DFT results

crystal  symmetry  method  result
Ca4As2HBr  R-3m  PBEsol  elastic constant C13 23.79 GPa; elastic constant C33 29.61 GPa; elastic constant C44 23.56 GPa; ν_H 0.264; polycrystalline P-wave velocity 4.096 km/s; transverse elastic wave velocity in the polycrystal 2.318 km/s
AuAgCu  I4mm  PBEsol  elastic constant C13 142.8 GPa; elastic constant C33 159.2 GPa; elastic constant C44 64.90 GPa; isotropically averaged Drude plasma energy 8.277 eV; intraband plasma frequency ω_p (E ∥ ab) 8.364 eV; intraband plasma frequency ω_p (E ∥ c) 8.100 eV
GaAl4N5  R-3m  HSE06  elastic constant C13 68.38 GPa; elastic constant C33 689.9 GPa; elastic constant C44 188.7 GPa; ν_H 0.184; polycrystalline P-wave velocity 10.79 km/s; transverse elastic wave velocity in the polycrystal 6.708 km/s
ZnAgCuPt  P4mm  PBEsol  elastic constant C13 150.7 GPa; elastic constant C33 169.0 GPa; elastic constant C44 88.20 GPa; isotropically averaged Drude plasma energy 6.949 eV; intraband plasma frequency ω_p (E ∥ ab) 6.743 eV; intraband plasma frequency ω_p (E ∥ c) 7.342 eV